Relaxed structures from a DFT study of interstitial H near the interface of amorphous ZrO2 on amorphous Al2O3

They can include metastable forms and reference structures, such as a clean host or a free molecule. Learned potentials proposed many of the starting structures, and made any amorphous part.

A periodic cell (Al52HO158Zr40, charge -1), relaxed in r2SCAN:
251
Lattice="11 0 0 0 11 0 0 0 23.5601" pbc="T T T"
Al 1.52 1.788 0.052
Zr 10.99 6.605 0.124
Al 3.259 7.21 0.104
O 0.739 4.589 0.213
Zr 1.101 9.563 0.428
Zr 4.785 2.269 0.463
O 9.682 3.04 0.527
O 7.021 7.215 0.521
O 2.309 0.249 0.581
O 3.719 5.512 0.599
Zr 8.222 1.699 0.766
O 10.094 8.309 1.051
Zr 8.018 8.885 1.085
Zr 4.498 10.011 1.058
O 1.643 7.608 1.281
O 4.37 7.837 1.436
O 8.625 10.874 1.473
O 7.447 4.995 1.599
O 0.969 2.052 1.742
O 6.319 9.811 1.786
Zr 5.375 5.842 1.867
O 4.38 1.085 2.019
O 5.062 3.706 2.013
Zr 0.02 3.89 2.185
O 10.181 5.9 2.151
O 0.73 9.887 2.426
O 6.984 1.605 2.52
O 3.309 9.897 2.707
Zr 2.127 0.644 2.818
O 1.613 4.394 3.14
Zr 10.638 8.081 3.06
O 8.506 8.917 3.136
Zr 2.969 7.948 3.252
Zr 8.302 5.355 3.388
O 3.955 6.175 3.385
O 6.667 6.72 3.386
Zr 7.451 10.803 3.468
Zr 5.247 2.402 3.598
O 9.518 3.629 3.599
O 1.242 7.105 3.94
O 9.129 0.758 4.182
O 3.353 1.621 4.157
O 6.968 3.921 4.23
O 9.403 6.971 4.428
O 1.033 0.786 4.519
O 6.067 9.56 4.467
Zr 2.717 5.022 4.649
O 4.448 3.926 4.713
Zr 7.476 7.957 4.887
Zr 8.393 2.518 5.028
O 10.907 8.991 4.985
O 6.558 1.407 5.074
O 3.44 8.418 5.154
Zr 10.441 10.861 5.526
O 8.468 9.719 5.639
O 1.876 3.415 5.692
O 7.514 5.991 5.737
Zr 2.4 1.427 6.029
Zr 5.843 4.754 6.019
Zr 10.921 7.161 6.057
O 1.613 5.937 6.181
Zr 4.797 9.452 6.153
O 4.215 0.422 6.286
O 10.061 1.989 6.293
O 10.199 5.188 6.305
O 4.169 5.921 6.465
O 7.716 3.466 6.722
O 6.527 8.325 6.682
O 1.351 10.871 6.807
O 4.871 3.239 7.217
Zr 0.742 4.139 7.218
Zr 5.772 1.412 7.505
O 1.109 8.1 7.463
Zr 8.496 5.264 7.551
Zr 7.839 9.714 7.582
O 9.953 10.477 7.576
O 7.809 0.829 7.664
Zr 2.882 6.912 7.714
O 9.37 7.351 7.653
O 1.538 2.334 7.943
O 6.426 5.273 8.019
O 3.77 8.751 7.979
O 5.846 10.361 7.961
Zr 9.589 1.631 8.27
O 10.007 3.76 8.442
Zr 0.76 9.882 8.465
O 1.535 5.46 8.56
O 3.937 0.995 8.842
Zr 5.1 4.18 9.077
O 6.151 2.378 9.299
O 4.104 6.046 9.443
O 8.417 9.326 9.506
O 0.008 0.742 9.55
O 8.599 5.61 9.58
Zr 4.304 10.065 9.556
Zr 2.238 1.78 9.804
O 3.207 3.646 9.795
Zr 9.476 7.47 9.909
O 2.189 10.431 9.857
O 0.077 8.708 10.046
O 8.949 2.19 10.134
O 5.795 8.514 10.16
O 2.312 7.425 10.275
Zr 2.123 5.347 10.508
O 0.827 3.718 10.645
Zr 9.62 4.079 10.623
O 5.803 10.966 10.699
O 5.586 4.023 11.127
O 10.667 6.077 11.089
Zr 4.486 7.287 11.082
Zr 7.277 9.639 11.185
Zr 5.657 1.882 11.273
Zr 10.147 0.887 11.497
O 3.716 1.588 11.471
O 3.685 9.128 11.476
O 8.467 7.867 11.594
Zr 1.558 8.969 11.579
O 1.285 1.452 11.776
O 8.144 0.411 11.934
O 8.244 4.456 12.13
O 3.258 5.926 12.204
O 6.188 6.584 12.18
O 10.185 2.772 12.288
Al 6.534 4.86 12.28
O 10.908 10.108 12.27
Al 0.896 3.189 12.378
Al 2.737 1.226 12.934
Al 10.788 6.29 12.867
O 1.138 7.467 13.024
O 6.38 2.053 13.123
Al 7.565 7.358 13.111
O 6.971 9.105 13.146
O 0.717 4.807 13.203
O 2.075 10.452 13.352
Al 8.035 1.327 13.574
O 2.22 2.9 13.563
O 9.12 6.319 13.67
O 9.799 0.75 13.815
Al 2.748 6.579 13.815
O 4.187 0.613 13.889
O 6.652 4.701 14.031
Al 0.296 10.665 14.032
Al 8.423 4.556 14.125
O 3.514 8.185 14.147
Al 3.508 9.982 14.406
O 8.627 2.823 14.457
O 4.382 5.928 14.649
Al 5.537 1.389 14.717
O 7.065 0.386 14.776
Al 6.866 9.62 14.843
Al 1.528 4.049 14.867
O 6.771 7.35 14.893
O 0.833 1.173 15.065
Al 10.204 2.109 15.066
Al 4.892 7.572 15.203
Al 5.412 4.691 15.261
O 1.967 5.786 15.266
O 10.813 9.603 15.349
O 5.089 2.973 15.444
O 5.166 9.475 15.407
O 10.807 3.824 15.456
O 8.262 9.112 15.797
O 8.417 5.222 15.946
O 2.912 10.641 15.945
Al 8.211 7.266 16.08
Al 2.157 1.256 16.238
O 2.319 3.125 16.215
O 9.583 1.173 16.442
O 10.005 7.044 16.363
Al 9.312 10.375 16.505
Al 10.232 5.167 16.608
Al 0.074 8.428 16.645
O 5.168 0.851 16.71
O 4.359 7.422 16.888
O 5.829 4.907 17.038
Al 2.23 6.187 17.015
Al 4.343 10.291 17.064
Al 5.383 2.514 17.168
O 7.147 2.819 17.282
O 1.639 7.877 17.313
Al 7.62 4.592 17.451
O 0.71 5.427 17.544
Al 8.344 1.595 17.594
O 7.349 7.165 17.661
O 7.962 10.899 17.741
O 10.354 9.666 17.765
O 2.52 1.462 17.939
Al 2.495 3.304 18.011
Al 5.641 7.713 18.037
O 9.542 4.351 18.073
O 3.179 5.141 18.104
O 5.598 9.485 18.156
O 3.058 10.044 18.397
O 4.402 3.114 18.546
Al 4.907 4.978 18.632
Al 2.171 8.635 18.838
Al 7.002 10.183 18.991
O 8.832 2.099 19.137
O 1.094 3.42 19.155
Al 0.151 4.954 19.221
O 7.542 5.032 19.196
O 5.332 6.603 19.366
Al 7.952 6.855 19.438
Al 10.706 10.288 19.385
Al 2.69 0.474 19.48
O 9.686 6.783 19.576
O 0.894 0.495 19.745
O 7.576 8.704 19.734
Al 8.794 3.814 19.751
O 0.677 8.882 19.767
O 1.13 6.183 20.128
O 3.051 7.921 20.165
O 6.734 0.424 20.275
O 5.297 4.413 20.429
O 9.361 10.613 20.444
O 2.686 1.988 20.49
Al 0.812 2.173 20.474
Al 10.96 7.461 20.51
Al 8.446 1.321 20.706
Al 3.91 3.2 20.653
O 10.231 4.278 20.735
O 3.787 10.642 20.769
H 10.159 1.821 20.885
Al 2.666 6.327 21.008
O 7.909 3.066 21.13
Al 5.65 6.042 21.2
O 7.259 6.821 21.22
O 2.979 4.561 21.395
Al 3.95 8.889 21.396
Al 5.332 0.272 21.451
Al 7.192 8.56 21.452
O 5.063 2.225 21.623
O 5.656 9.332 21.72
Al 6.399 3.433 21.83
O 4.304 6.976 21.955
O 10.884 7.942 22.197
Al 9.464 10.463 22.202
O 0.687 2.558 22.268
O 8.413 0.854 22.476
Al 10.356 3.833 22.552
O 6.273 5.018 22.636
O 8.341 9.177 22.611
O 1.932 6.422 22.658
O 9.377 5.451 22.985
O 10.975 10.751 22.957
O 3.096 8.983 23.051
O 5.155 0.349 23.239
Al 2.499 4.635 23.159
O 6.685 2.69 23.492
O 2.936 2.92 23.549
Al 7.693 5.677 23.493

A periodic cell (Al52HO158Zr40, charge -1), relaxed in r2SCAN:
251
Lattice="11 0 0 0 11 0 0 0 23.5601" pbc="T T T"
O 0.739 4.519 0.089
Zr 0.013 6.532 0.239
Zr 4.626 2.23 0.423
O 2.369 0.136 0.453
O 9.636 3.047 0.521
O 3.901 5.338 0.489
O 6.891 7.178 0.466
Zr 8.108 1.777 0.799
O 9.717 7.965 1.106
Zr 7.884 8.838 1.062
Zr 4.437 10.014 1.061
O 1.302 7.769 1.381
O 8.491 10.892 1.353
O 4.328 7.688 1.493
O 0.894 1.916 1.613
O 7.455 4.957 1.566
O 6.213 9.766 1.841
Zr 5.42 5.728 1.942
O 4.319 1.022 1.981
O 4.999 3.614 2.043
O 10.198 5.612 2.067
Zr 0.015 3.732 2.18
O 0.539 10.064 2.357
O 6.936 1.613 2.555
Zr 1.981 0.55 2.745
O 3.193 9.811 2.682
Zr 10.685 8.371 2.892
O 1.681 4.313 3.013
O 8.476 9.034 3.124
Zr 8.406 5.36 3.339
O 6.741 6.723 3.332
Zr 2.994 7.868 3.256
O 3.985 6.078 3.428
Zr 7.407 10.793 3.434
Zr 5.168 2.301 3.599
O 9.554 3.574 3.644
O 1.189 7.133 3.884
O 3.278 1.552 4.107
O 9.039 0.737 4.236
O 7.005 3.969 4.207
O 9.452 7.003 4.294
O 0.958 0.789 4.497
O 6.073 9.604 4.487
Zr 2.745 4.843 4.583
O 4.466 3.816 4.755
Zr 7.515 7.958 4.867
O 10.959 9.076 4.899
O 6.484 1.474 5.146
Zr 8.35 2.531 5.052
O 3.453 8.347 5.144
O 1.749 3.353 5.622
Zr 10.387 10.867 5.555
O 7.564 6.028 5.727
Zr 0.129 7.163 5.724
O 8.519 9.607 5.718
Zr 2.356 1.395 5.981
Zr 5.906 4.738 5.995
O 1.71 5.87 6.061
Zr 4.802 9.434 6.154
O 4.195 0.406 6.287
O 10.053 2.006 6.307
O 10.23 5.427 6.439
O 4.229 5.88 6.472
O 6.474 8.29 6.636
O 7.751 3.537 6.722
O 1.339 10.854 6.793
O 4.917 3.236 7.202
Zr 0.714 4.141 7.202
Zr 5.788 1.376 7.449
O 1.046 8.03 7.366
O 7.807 0.786 7.615
Zr 8.482 5.372 7.6
Zr 2.911 6.876 7.633
O 9.962 10.454 7.604
Zr 7.864 9.545 7.654
O 1.596 2.363 7.917
O 8.931 7.555 7.914
O 6.432 5.312 8.003
O 3.72 8.739 7.957
O 5.845 10.316 7.962
Zr 9.542 1.613 8.268
O 10.011 3.768 8.432
Zr 0.765 9.816 8.428
O 1.586 5.442 8.499
O 3.972 0.99 8.872
Zr 5.098 4.206 9.022
O 6.177 2.395 9.246
O 4.101 6.065 9.415
O 0.033 0.765 9.523
Zr 4.311 10.047 9.532
O 8.6 5.602 9.635
O 8.468 9.531 9.651
Zr 2.24 1.765 9.773
O 3.222 3.647 9.783
O 2.192 10.409 9.83
Zr 9.418 7.524 9.972
O 0.075 8.709 10.044
O 8.936 2.19 10.129
O 5.816 8.507 10.149
O 2.295 7.419 10.287
Zr 2.135 5.35 10.473
O 0.822 3.74 10.647
Zr 9.618 4.081 10.625
O 5.774 10.972 10.73
Zr 5.622 1.918 11.145
O 5.612 4.073 11.071
O 10.65 6.099 11.107
Zr 4.502 7.278 11.069
Zr 7.258 9.688 11.241
Zr 10.171 0.854 11.452
O 3.697 1.625 11.459
O 3.696 9.115 11.463
O 8.405 7.898 11.643
Zr 1.572 8.961 11.565
O 1.279 1.444 11.765
O 8.18 0.417 11.973
O 8.259 4.48 12.17
O 3.253 5.921 12.195
O 6.166 6.582 12.227
O 10.177 2.732 12.275
Al 6.535 4.852 12.289
O 10.932 10.108 12.294
Al 0.882 3.185 12.366
Al 2.73 1.234 12.915
Al 10.781 6.301 12.877
O 6.45 2.154 12.979
O 1.149 7.47 13.033
O 0.672 4.793 13.221
Al 7.53 7.384 13.153
O 6.936 9.135 13.215
O 2.11 10.472 13.388
Al 8.104 1.381 13.544
O 2.226 2.918 13.538
O 9.11 6.355 13.704
O 4.232 0.656 13.842
Al 2.753 6.599 13.8
O 9.803 0.75 13.873
Al 0.311 10.682 14.047
Al 8.414 4.585 14.138
O 6.626 4.651 14.054
O 3.558 8.197 14.141
Al 5.603 1.549 14.431
Al 3.568 10.017 14.429
O 8.654 2.854 14.472
O 4.378 5.878 14.662
O 7.021 0.503 14.751
Al 1.526 4.085 14.836
O 6.768 7.314 14.921
Al 6.845 9.737 14.873
O 0.86 1.204 15.054
Al 10.228 2.135 15.086
O 1.945 5.828 15.249
Al 4.911 7.546 15.182
Al 5.404 4.638 15.306
O 10.815 9.645 15.389
O 10.838 3.838 15.5
O 5.175 9.508 15.453
O 5.207 2.847 15.566
O 8.226 9.183 15.823
O 8.428 5.224 15.965
O 3.024 10.761 15.956
Al 8.212 7.306 16.07
Al 2.177 1.32 16.218
O 2.379 3.18 16.163
O 9.984 7.089 16.386
O 9.647 1.233 16.495
Al 9.325 10.433 16.522
Al 10.234 5.186 16.616
Al 0.054 8.469 16.687
O 4.326 7.379 16.847
Al 2.232 6.244 16.985
O 5.854 4.903 17.054
Al 4.33 10.281 17.171
Al 5.483 2.405 17.324
O 1.631 7.922 17.319
O 5.255 0.735 17.384
O 7.229 2.842 17.545
Al 7.636 4.651 17.501
O 0.688 5.524 17.567
Al 8.514 1.664 17.739
O 7.374 7.159 17.664
O 10.334 9.716 17.803
O 8.008 10.989 17.773
O 2.444 1.53 17.925
Al 2.507 3.372 17.956
Al 5.628 7.622 17.982
O 9.541 4.336 18.08
O 3.164 5.175 18.055
O 5.555 9.347 18.199
O 2.963 10.057 18.403
O 4.364 3.151 18.547
Al 4.869 4.966 18.605
Al 2.115 8.641 18.874
Al 6.92 10.22 18.88
O 1.124 3.549 19.117
Al 0.122 5.071 19.249
O 7.603 5.109 19.25
O 9.165 2.024 19.309
O 5.312 6.566 19.32
Al 2.657 0.515 19.439
Al 8.048 6.941 19.418
Al 10.671 10.351 19.435
O 9.778 6.747 19.619
O 0.828 0.617 19.72
O 7.745 8.845 19.657
Al 8.799 3.811 19.755
O 0.61 8.902 19.765
O 6.721 0.427 20.233
O 3.041 7.933 20.179
O 1.129 6.207 20.26
Al 0.93 2.302 20.364
O 5.301 4.402 20.396
O 2.69 2.021 20.457
Al 3.924 3.218 20.598
Al 10.984 7.511 20.617
O 9.453 10.757 20.624
Al 8.281 1.251 20.696
O 10.232 4.204 20.73
O 3.804 10.722 20.692
O 7.8 2.994 20.993
Al 5.782 6.037 21.079
Al 2.713 6.33 21.052
O 7.299 6.965 21.118
Al 3.921 9.007 21.317
Al 5.319 0.305 21.425
O 2.953 4.543 21.372
Al 7.245 8.695 21.35
O 5.035 2.214 21.586
O 5.661 9.373 21.57
H 1.695 9.783 21.739
Al 6.366 3.426 21.811
O 4.405 6.877 21.855
O 0.413 2.387 22.081
O 10.964 8.011 22.32
Al 9.458 10.613 22.395
O 8.401 1.01 22.475
O 6.446 5.039 22.478
Al 10.335 3.848 22.556
O 8.315 9.276 22.62
O 2.069 6.462 22.786
O 9.387 5.469 22.934
Al 2.513 4.555 23.141
O 3.375 8.871 23.08
O 5.165 0.331 23.22
O 10.973 10.972 23.171
Al 1.255 1.499 23.446
O 2.762 2.777 23.427
O 6.559 2.719 23.492
Al 7.72 5.694 23.491
Al 3.65 7.063 23.497
Zr 1.272 9.456 23.515

A periodic cell (Al52HO158Zr40, charge -1), relaxed in r2SCAN:
251
Lattice="11 0 0 0 11 0 0 0 23.5601" pbc="T T T"
O 0.731 4.499 0.108
Zr 0.074 6.534 0.188
Zr 1.125 9.45 0.284
Zr 4.598 2.218 0.438
O 2.318 0.139 0.475
O 9.599 3.096 0.508
O 3.913 5.317 0.484
O 7.002 7.198 0.515
Zr 8.083 1.815 0.808
O 9.898 8.149 1.006
Zr 7.955 8.874 1.029
Zr 4.425 9.982 1.026
O 8.505 10.943 1.416
O 1.386 7.632 1.495
O 4.341 7.699 1.451
O 0.837 1.913 1.619
O 7.458 4.936 1.582
O 6.231 9.764 1.771
Zr 5.406 5.699 1.933
O 4.3 1.002 1.995
O 4.979 3.609 2.069
O 10.212 5.744 2.108
Zr 10.988 3.773 2.153
O 0.571 9.949 2.252
O 6.912 1.616 2.583
O 3.172 9.79 2.632
Zr 1.995 0.565 2.734
Zr 10.65 8.152 2.934
O 1.652 4.285 3.013
O 8.486 8.964 3.096
Zr 2.97 7.843 3.227
Zr 8.351 5.338 3.385
O 3.953 6.066 3.394
O 6.697 6.681 3.364
Zr 7.409 10.777 3.378
Zr 5.15 2.311 3.631
O 9.52 3.564 3.614
O 1.214 7.015 3.974
O 3.247 1.564 4.101
O 6.976 3.946 4.228
O 9.002 0.688 4.271
O 9.444 6.972 4.335
O 0.943 0.729 4.463
O 6.097 9.61 4.478
Zr 2.69 4.869 4.584
O 4.422 3.842 4.764
O 10.99 9.035 4.832
Zr 7.497 7.948 4.875
Zr 8.337 2.502 5.067
O 3.451 8.385 5.092
O 6.447 1.502 5.194
O 1.719 3.351 5.615
Zr 10.383 10.811 5.554
O 7.561 6.006 5.727
O 8.57 9.52 5.739
Zr 0.138 7.149 5.798
Zr 2.321 1.383 5.974
Zr 5.875 4.746 6.012
O 1.719 5.851 6.143
Zr 4.784 9.432 6.143
O 4.164 0.404 6.28
O 10.053 1.964 6.299
O 10.238 5.405 6.453
O 4.24 5.923 6.495
O 6.46 8.285 6.631
O 7.769 3.519 6.732
O 1.315 10.832 6.779
O 4.911 3.242 7.214
Zr 0.728 4.128 7.237
Zr 5.777 1.371 7.449
O 1.046 8.034 7.402
O 7.802 0.764 7.605
Zr 8.483 5.347 7.608
O 9.958 10.438 7.611
Zr 2.916 6.867 7.702
Zr 7.86 9.531 7.661
O 1.614 2.342 7.913
O 8.944 7.531 7.917
O 3.715 8.744 7.949
O 6.435 5.3 8.013
O 5.836 10.312 7.952
Zr 9.536 1.593 8.264
O 10.019 3.74 8.435
Zr 0.765 9.833 8.459
O 1.569 5.437 8.551
O 3.977 0.986 8.873
Zr 5.103 4.194 9.043
O 6.181 2.386 9.252
O 4.111 6.057 9.433
O 0.035 0.753 9.526
Zr 4.317 10.044 9.534
O 8.615 5.581 9.639
O 8.47 9.515 9.644
Zr 2.253 1.767 9.789
O 3.221 3.649 9.797
O 2.201 10.413 9.843
Zr 9.434 7.506 9.973
O 8.94 2.173 10.131
O 5.818 8.503 10.145
O 0.081 8.713 10.062
O 2.308 7.418 10.285
Zr 2.125 5.346 10.515
Zr 9.626 4.056 10.632
O 0.827 3.716 10.654
O 5.785 10.965 10.726
O 5.621 4.063 11.082
O 10.677 6.088 11.105
Zr 4.512 7.276 11.082
Zr 5.641 1.907 11.161
Zr 7.267 9.679 11.242
Zr 10.179 0.835 11.469
O 3.709 1.623 11.459
O 3.704 9.112 11.473
O 8.414 7.885 11.633
Zr 1.58 8.957 11.589
O 1.29 1.431 11.77
O 8.186 0.41 11.976
O 8.272 4.469 12.171
O 3.266 5.927 12.212
O 6.182 6.581 12.224
O 10.182 2.713 12.28
Al 6.551 4.849 12.292
O 10.938 10.095 12.323
Al 0.887 3.166 12.377
Al 2.743 1.228 12.921
Al 10.793 6.291 12.881
O 6.464 2.153 12.989
O 1.161 7.463 13.039
O 0.684 4.782 13.213
Al 7.547 7.381 13.155
O 6.971 9.138 13.216
O 2.117 10.467 13.396
O 2.237 2.91 13.544
Al 8.114 1.375 13.556
O 9.123 6.353 13.693
O 4.253 0.651 13.825
Al 2.778 6.6 13.825
O 9.811 0.741 13.883
Al 8.423 4.581 14.149
O 6.637 4.661 14.053
Al 0.316 10.677 14.085
O 3.566 8.205 14.159
Al 5.61 1.549 14.448
Al 3.583 10.025 14.428
O 8.662 2.848 14.482
O 4.393 5.902 14.668
O 7.032 0.504 14.755
Al 1.534 4.069 14.845
O 6.791 7.332 14.918
Al 6.879 9.738 14.881
O 0.869 1.212 15.055
Al 10.232 2.125 15.105
Al 4.933 7.567 15.201
Al 5.412 4.655 15.303
O 1.958 5.807 15.253
O 5.194 9.526 15.438
O 5.186 2.876 15.539
O 10.842 3.836 15.498
O 10.849 9.671 15.468
O 8.254 9.19 15.845
O 8.426 5.237 15.946
O 3.04 10.787 15.945
Al 8.244 7.306 16.063
Al 2.168 1.321 16.242
O 2.376 3.181 16.192
O 10.018 7.076 16.361
O 9.678 1.226 16.526
Al 10.232 5.177 16.623
Al 9.35 10.42 16.609
Al 0.068 8.453 16.738
O 4.396 7.395 16.87
Al 2.202 6.21 16.994
O 5.839 4.894 17.063
Al 4.375 10.318 17.133
O 5.258 0.793 17.322
Al 5.472 2.465 17.305
O 1.673 7.904 17.303
O 7.219 2.863 17.494
Al 7.643 4.669 17.5
O 0.683 5.498 17.584
Al 8.512 1.701 17.73
O 7.416 7.142 17.654
O 8.013 0.021 17.788
O 10.304 9.621 17.899
O 2.371 1.524 17.959
Al 2.461 3.375 17.992
Al 5.693 7.657 18
O 9.495 4.342 18.055
O 3.158 5.193 18.088
O 5.588 9.39 18.156
O 3.059 10.073 18.378
O 4.345 3.163 18.575
Al 4.87 4.999 18.622
Al 2.277 8.614 18.82
Al 6.917 10.264 18.884
O 1.092 3.572 19.172
O 9.07 2.115 19.308
Al 0.084 5.146 19.299
O 7.581 5.125 19.259
O 5.368 6.588 19.333
Al 8.1 6.946 19.411
Al 2.602 0.456 19.455
O 9.843 6.687 19.521
O 7.667 8.844 19.623
Al 10.63 10.184 19.59
O 0.789 0.547 19.794
Al 8.767 3.851 19.77
O 0.901 8.959 19.8
O 3.155 7.84 20.123
O 6.646 0.457 20.238
O 1.076 6.263 20.33
Al 0.913 2.257 20.358
O 5.293 4.426 20.427
O 2.685 1.981 20.456
Al 3.917 3.201 20.562
Al 10.941 7.679 20.595
O 9.377 10.965 20.581
Al 8.2 1.334 20.703
H 9.794 8.836 20.66
O 10.184 4.245 20.755
O 3.703 10.614 20.778
Al 2.677 6.305 21.032
O 7.773 3.058 21.053
Al 5.817 6.066 21.087
O 7.36 6.975 21.134
Al 7.285 8.71 21.336
Al 3.994 8.868 21.337
Al 5.244 0.283 21.426
O 2.951 4.525 21.353
O 5.006 2.217 21.594
O 5.684 9.368 21.621
Al 6.314 3.462 21.837
O 4.44 6.934 21.898
O 0.396 2.4 22.079
Al 9.444 10.671 22.31
O 0.274 8.084 22.408
O 8.349 1.038 22.511
Al 10.323 3.861 22.539
O 6.447 5.078 22.514
O 8.321 9.34 22.61
O 2.088 6.367 22.793
O 9.421 5.527 22.955
O 3.193 8.863 23.042
Al 2.514 4.534 23.127
O 0 10.946 23.056
O 5.102 0.335 23.218
Al 1.234 1.513 23.442
O 2.736 2.763 23.439
O 6.509 2.741 23.519
Al 7.748 5.697 23.514
Al 3.602 7.056 23.505
